First-principles data

formula  symmetry  case  theory  remark  result
Y2CO  R-3m  (10-10) surface, 5.0 Å film  GGA-PBE  doubtful: it includes the strain energy of another functional's geometry  surface energy γ 2.01 J/m²
Nb2Mo2SSe7  P3m1  P substituting for Se (site 5 of 7), 1 in 21  PBE+D3(BJ)  -  substitution energy E_sub 1.25 eV
Hf2GeSiO8  C2, #5  In-for-Hf substitution (site 2 of 2), site fraction 1/4  SevenNet-0+D3(BJ) (machine-learned potential)  -  substitution energy E_sub 8.08 eV
L12 FePd3  -  -  PET-OMat-S (machine-learned potential)  -  average volume per atom 14.7 Å^3/atom